Calculations on AgAuF7 (Imma) with GGA-PBE yield a magnetic moment of 0.00 μB/atom.

With r2SCAN meta-GGA, we obtain for NaHgSb (P4/nmm) a magnetic moment of 0.00 μB/atom.